Cu2SeSO8 (Amm2)
functional: MACE-MPA-0 (machine-learned potential)
remark: doubtful: the cell and its end members may not have kept one structure
CuSeO4–CuSO4 mixing energy (Cmcm endmembers as reference): 5.091 meV atom⁻¹